When the nitrogen-phosphorus pair (NP–PIn) in InP (charge +1, spin 1/2, about C3v symmetry, nucleus: P with 1 P at 2.26 Å and 3 In at 2.61 to 2.65 Å, 4.57 Å from the atom with the most spin, mean of 3 alike) is calculated with DD-PBE0 on HSE06 geometries (remark: this charge is never the stable one), the atomic spin population (Voronoi partitioning) is 0.014 electrons. We ran HISS on an O vacancy with added 2 H near the interface of SiO2 on Si(001) (model 3) (0.3 Å into the Si from interface 1) (remark: one site in one model; not checked against measurements) and found that its energy released on binding 2 free H atoms at constant charge 0 is 5.14 eV, its energy to remove 2 H atoms to the free-atom limit, Fermi level at the top of the Si valence band is 5.14 eV, its energy gained on binding 2 isolated hydrogen atoms, Fermi level at mid-gap of Si is 5.14 eV and its dissociation energy into 2 free H atoms, Fermi level at the CBM of Si is 5.14 eV. We ran RPBE on r²SCAN geometries on vacancy-mediated migration of titanium in HfC (Fm$\bar{3}$m) (on Hf's site, paired with a vacancy of Hf) (remark: not checked against measurements; a lower path may be missing; activation energies built on it missed their lab check) and found that its E$_m$ (3D) is 5.34 eV and its highest saddle-point energy for solute jumps, relative to the most stable solute–vacancy pair is 5.34 eV. We ran DFT (r2SCAN) on iridium replacing aluminum (IrAl) in Ti$_2$AlC (P6$_3$/mmc) (remark: not checked against measurements) and found that its defect formation energy of dissolved Ir, chemical potentials fixed by bulk Ir and bulk Al is 0.45 eV. When the nearest metal to an H on metal at interstitial H (charge -1) in amorphous In-Ga-Zn-O (In:Ga:Zn = 2:3:1) is calculated with LAK ΔSCF on r²SCAN geometries (remark: not checked against measurements; a learned potential made the glass; without the cell's charged background, about 0.2 eV higher per unit of positive charge; some sites aren't minima in HSE06; some sites include a lasting rearrangement of the glass; most sites probably have a lower form), the mean In 3d core-level binding-energy shift over 11 In sites (relative to the In mean in the defect-free film) is -0.09 eV, the In 3d binding energy minus its mean value in the defect-free film (minimum over 11 In sites) is -0.59 eV, the highest In 3d core-level shift among 11 In sites, relative to the mean In 3d binding energy of the defect-free film is 0.66 eV, the mean core-level binding-energy shift ΔE$_B$ of In 3d (5 sites bonded to 4 O and 1 H, zero at the In average of the defect-free film) is -0.02 eV and the mean core-level binding-energy shift ΔE$_B$ of In 3d (6 sites bonded to 5 O and 1 H, zero at the In average of the defect-free film) is -0.14 eV. When a Zn atom (neighbours O at 2.05, 2.05, 2.06 and 2.37 Å; H at 1.68 Å; nearest metal Ga at 2.92 Å; 1.68 Å from the defect) at an O vacancy holding one H (charge 0; as H on metal; the missing O was bonded to 1 In, 1 Ga and 1 Zn; nearest metals Ga at 1.8 Å, Zn at 2.2 Å, In at 2.5 Å, Zn at 3.2 Å and Ga at 3.2 Å) in amorphous In-Ga-Zn-O (In:Ga:Zn = 1:2:1) is calculated with DFT (r2SCAN) (remark: not checked against measurements; a learned potential made the glass; the isotropic part lacks core polarization; this form is never the stable one in HSE06), the isotropic ⁶⁷Zn hyperfine coupling constant is 45.3 MHz, the ⁶⁷Zn HFC tensor principal value of least magnitude is 43.6 MHz, the ⁶⁷Zn HFC tensor principal value of intermediate magnitude is 43.7 MHz and the ⁶⁷Zn HFC tensor principal value of greatest magnitude is 48.5 MHz. When the oxidation of the Si–H bond in SiF$_3$-H by H$_2$SO$_5$ in aqueous solution (3 further explicit waters, etchant at 1 mol/L, its parts already together, multistep oxidation) is calculated with B3LYP-D4/C-PCM (remark: this method missed its lab check), the Gibbs energy change at 25 °C on going from the structure at the foot of the ωB97M-V barrier to the one at its top is 75.6 kJ/mol. When an isolated Co adatom on monolayer WS$_2$ under 3% biaxial tensile strain is calculated with r²SCAN+rVV10, the d$_{TS}$(ad–S), shortest, lowest-barrier hop is 2.05 angstrom, the h$_{TS}$ of the easiest hop (zero at the clean surface's outermost atom) is 0.99 angstrom, the QTAIM (Bader) charge at the saddle point of the lowest-barrier hop is 0.53 e and the unsigned Hirshfeld spin moment of the adatom in the transition state for the easiest hop is 1.31 μ_B.